HSE06 predicts that ordered Zr2Al0.5In0.5 in Pmmn (remark: doubtful: it includes the strain energy of another functional's geometry) has an E − E(P-6m2 ordering) of -4.359 meV atom⁻¹.
PBEsol gives AgSr2LiP2 in Pmma an E − E(P-6m2 ordering) of 1.933 meV atom⁻¹.
PET-OMAD-S (machine-learned potential) gives Cu2Ca2AsSb in Pmma an E − E(P-6m2 ordering) of -5.437 meV atom⁻¹.
LDA gives ZrHfSbAs in P-3m1 (remark: doubtful: it includes the strain energy of another functional's geometry) an E − E(P-6m2 ordering) of 1.209 meV atom⁻¹.
PET-OMAD-S (machine-learned potential) predicts that Ca2AgAuAs2 in Pmmn has an E − E(P-6m2 ordering) of 2.413 meV atom⁻¹.
optB88-vdW gives ordered Hf0.5Ti1.5Sn in P-3m1 (ordered P-3m1 structure with 57% unlike-atom pairs) (remark: doubtful: it includes the strain energy of another functional's geometry) an E − E(P-6m2 ordering) of -75.96 meV atom⁻¹.
RPA@r2SCAN predicts that Ni3In2Bi in P6/mmm (P6/mmm order with 67% unlike pairs) (remark: doubtful: a label or description may not fit the structure that was computed) has an E − E(P-6m2 ordering) of 38.70 meV atom⁻¹.